bare Mo(110), full inhibitor layer of 1-octanethiol (bound by OctSH → C8H17S* + ½ H2), 1.54 nm² cell, 5.9 molecules per nm² / r2SCAN+rVV10 (remark: this method missed its lab check on layers' densities and losses) / mean ΔEr per molecule -3.07 eV / ΔE for re-adding the most weakly bound molecule to the layer -3.34 eV
clean (0001) facet of Ru, full inhibitor layer of methanesulfonic acid (bound by MeSO3H → CH3SO3* + ½ H2), 1.57 nm² cell, 5.7 molecules per nm² / optB88-vdW//r2SCAN+rVV10 (remark: r2SCAN+rVV10 missed its lab check on layers' densities and losses) / mean ΔEr per molecule -1.82 eV / ΔE for re-adding the most weakly bound molecule to the layer -1.18 eV
hydroxylated monoclinic ZrO2(-111), with 4.5 bridging OH per nm², full inhibitor layer of trimethoxy(propyl)silane (bound by Si(nPr)(OMe)3 + H* → SiC5H13O2* + CH4O), 1.33 nm² cell, 2.3 molecules per nm² / optB88-vdW//r2SCAN+rVV10 (remark: r2SCAN+rVV10 missed its lab check on layers' densities and losses; sensitive to the site) / mean ΔEr per molecule -1.77 eV / ΔE for re-adding the most weakly bound molecule to the layer -1.96 eV
a-Si3N4 with 4.3 NH2/nm² and 4.3 NH/nm², full inhibitor layer of dichlorodimethylsilane (bound by SiMe2Cl2 + H* → SiC2H6Cl* + HCl), 1.16 nm² cell, 2.6 molecules per nm² / rev-vdW-DF2//r2SCAN+rVV10 (remark: r2SCAN+rVV10 missed its lab check on layers' densities and losses; one patch of a glass that a learned potential made; the slab has a lower form) / mean ΔEr per molecule 0.04 eV / ΔE for re-adding the most weakly bound molecule to the layer 0.22 eV
non-crystalline Al2O3 with 7.2 surface OH groups per square nanometer, full inhibitor layer of phenol (bound by phenol + OH* → C6H5O* + H2O), 1.11 nm² cell, 3.6 molecules per nm² / rev-vdW-DF2//r2SCAN+rVV10 (remark: r2SCAN+rVV10 missed its lab check on layers' densities and losses; one patch of a glass that a learned potential made; the slab has a lower form) / mean ΔEr per molecule -0.35 eV / ΔE for re-adding the most weakly bound molecule to the layer -0.31 eV
non-crystalline HfO2 with 6.7 surface OH groups per square nanometer, full inhibitor layer of acetic acid (bound by AcOH + OH* → C2H3O2* + H2O), 1.19 nm² cell, 6.7 molecules per nm² / ωB97M-V//r2SCAN+rVV10 (remark: r2SCAN+rVV10 missed its lab check on layers' densities and losses; one patch of a glass that a learned potential made) / mean ΔEr per molecule -0.40 eV / ΔE for re-adding the most weakly bound molecule to the layer -0.18 eV
clean (111) facet of Cu, full inhibitor layer of tris(dimethylamino)(methyl)silane (bound by SiMe(NMe2)3 → SiC7H20N3* + ½ H2), 1.48 nm² cell, 2.0 molecules per nm² / RPBE//r2SCAN+rVV10 (remark: r2SCAN+rVV10 missed its lab check on layers' densities and losses; the full layer is unfavourable at 200 °C and 100 Pa; this layer may not form) / mean ΔEr per molecule 1.82 eV / ΔE for re-adding the most weakly bound molecule to the layer 2.40 eV
non-crystalline SiO2 with 4.1 surface OH groups per square nanometer, full inhibitor layer of (dimethylamino)trimethylsilane (bound by SiMe3(NMe2) + H* → SiC3H9* + C2H7N), 1.45 nm² cell, 2.8 molecules per nm² / r2SCAN+rVV10 (remark: this method missed its lab check on layers' densities and losses; one patch of a glass that a learned potential made; the slab has a lower form) / mean ΔEr per molecule -0.89 eV / ΔE for re-adding the most weakly bound molecule to the layer -0.66 eV
bare TiN(100), full inhibitor layer of ethanol (bound by EtOH → C2H5O* + ½ H2), 1.78 nm² cell, 6.7 molecules per nm² / rev-vdW-DF2//r2SCAN+rVV10 (remark: r2SCAN+rVV10 missed its lab check on layers' densities and losses) / mean ΔEr per molecule -1.30 eV / ΔE for re-adding the most weakly bound molecule to the layer -1.17 eV
bare W(110), full inhibitor layer of (diethylamino)trimethylsilane (bound by SiMe3(NEt2) → SiC7H18N* + ½ H2), 1.48 nm² cell, 2.0 molecules per nm² / r2SCAN+rVV10 (remark: this method missed its lab check on layers' densities and losses) / mean ΔEr per molecule -1.35 eV / ΔE for re-adding the most weakly bound molecule to the layer -1.24 eV